Computed values

When YScMn2CSi2 (Cm) is calculated with DFT (PBEsol), the formation energy is -0.70 eV/atom.